At the PBE level, hexagonal Gd2ScB6 [P6/mmm, No. 191] shows a shear modulus of 147 GPa and a Young's modulus of 338 GPa.